Q: What does r2SCAN give for CuAl2-type Ta2Ni?
A: The formation energy is -0.3 eV/atom.

Q: What does r2SCAN give for CoBe [Pm-3m]?
A: The formation energy is -0.2 eV/atom.